Calculated properties

At the r2SCAN+rVV10 level, an I4/mcm FeSn<sub>2</sub>(110)/R-3 MgPdF<sub>6</sub>(01-12) stack shows a minimum interfacial distance of 1.95 Å and an interface dipole potential step ΔV of -4.01 eV.
At the r2SCAN+rVV10 level, a Fd-3m ZnGa<sub>2</sub>O<sub>4</sub>(110)/F-43m AlAs(110) stack shows an ideal work of separation of 1.88 J/m², a minimum interfacial distance of 1.79 Å and an interface dipole potential step ΔV of -0.149 eV.